Computed values

| Formula | Symmetry | System | Functional | Remark | Result |
|---|---|---|---|---|---|
| BeGeAs2 | I-42d, #122 | temperature: 300, mass of: Ge, mass: 118.7 | Boltzmann equation in r2SCAN, with Ge's mass set to 118.7 | - | r2SCAN Boltzmann-transport lattice thermal conductivity κ_lat at 300 K, averaged over x, y and z, with the mass of one element artificially changed 36.63 W/mK; largest principal value of the r2SCAN BTE lattice thermal conductivity tensor at 300 K with the mass of one element artificially altered 37.20 W/mK; r2SCAN BTE phonon thermal conductivity κph in the direction of poorest heat conduction at 300 K, with one element assigned a different mass 35.51 W/mK; ratio of κph along the most conductive direction to that along the least conductive at 300 K with one element assigned a different mass (Boltzmann transport, r²SCAN meta-GGA) 1.05; isotopically pure average lattice thermal conductivity at 300 K (r2SCAN, BTE, one element's mass changed) 41.62 W/mK; mean phonon Γ/ω at 300 K (r2SCAN BTE, atomic mass of one species altered) 0.21 % |
| Cu3Ga3SiTe8 | P-4, #81 | temperature: 300, mass of: Te, mass: 79.0 | Boltzmann equation in r2SCAN, with Te's mass set to 79 | - | r2SCAN Boltzmann-transport lattice thermal conductivity κ_lat at 300 K, averaged over x, y and z, with the mass of one element artificially changed 6.21 W/mK; largest principal value of the r2SCAN BTE lattice thermal conductivity tensor at 300 K with the mass of one element artificially altered 6.39 W/mK; r2SCAN BTE phonon thermal conductivity κph in the direction of poorest heat conduction at 300 K, with one element assigned a different mass 6.12 W/mK; ratio of κph along the most conductive direction to that along the least conductive at 300 K with one element assigned a different mass (Boltzmann transport, r²SCAN meta-GGA) 1.04; isotopically pure average lattice thermal conductivity at 300 K (r2SCAN, BTE, one element's mass changed) 6.28 W/mK; mean phonon Γ/ω at 300 K (r2SCAN BTE, atomic mass of one species altered) 1.32 % |
| Gd5Y3O12 | I2_12_12_1, #24 | temperature: 300, mass of: Y, mass: 157.2 | Boltzmann equation in r2SCAN, with Y's mass set to 157.2 | without scattering by spins | r2SCAN Boltzmann-transport lattice thermal conductivity κ_lat at 300 K, averaged over x, y and z, with the mass of one element artificially changed 10.92 W/mK; largest principal value of the r2SCAN BTE lattice thermal conductivity tensor at 300 K with the mass of one element artificially altered 11.05 W/mK; r2SCAN BTE phonon thermal conductivity κph in the direction of poorest heat conduction at 300 K, with one element assigned a different mass 10.81 W/mK; ratio of κph along the most conductive direction to that along the least conductive at 300 K with one element assigned a different mass (Boltzmann transport, r²SCAN meta-GGA) 1.02; isotopically pure average lattice thermal conductivity at 300 K (r2SCAN, BTE, one element's mass changed) 10.98 W/mK; a-axis lattice thermal conductivity κ_lat at 300 K with mass substitution on one element (r2SCAN, phonon BTE) 11.05 W/mK |
| Y2CTe | R-3m, #166 | temperature: 300, mass of: C, mass: 3.0 | Boltzmann equation in r2SCAN, with C's mass set to 3 | without scattering by electrons; metallic, and in good metals electrons carry most of the heat; the lattice part leaves out scattering by electrons, so may be too high | r2SCAN Boltzmann-transport lattice thermal conductivity κ_lat at 300 K, averaged over x, y and z, with the mass of one element artificially changed 8.05 W/mK; largest principal value of the r2SCAN BTE lattice thermal conductivity tensor at 300 K with the mass of one element artificially altered 9.35 W/mK; r2SCAN BTE phonon thermal conductivity κph in the direction of poorest heat conduction at 300 K, with one element assigned a different mass 7.40 W/mK; ratio of κph along the most conductive direction to that along the least conductive at 300 K with one element assigned a different mass (Boltzmann transport, r²SCAN meta-GGA) 1.26; isotopically pure average lattice thermal conductivity at 300 K (r2SCAN, BTE, one element's mass changed) 8.26 W/mK; a-axis lattice thermal conductivity κ_lat at 300 K with mass substitution on one element (r2SCAN, phonon BTE) 7.40 W/mK |